| Compound | Space group | System | Method | Mean NN distance [Å] | Mean distance d_avg of the 6 nearest atoms from the B site [Å] |
|---|---|---|---|---|---|
| Nb2BAs | P63/mmc, #194 | on the lattice of Nb2CAs | r2SCAN | 2.359 | 2.272 |